Calculated properties

Task: estimate the PBEsol+D3(BJ) result for a sheet of 2H-SnS2 [P-3m1] (2 layers).
Answer: conduction band minimum below the vacuum level 5.19 eV
As measured, SnS2 (P-3m1) has an electron affinity of 4.24 eV.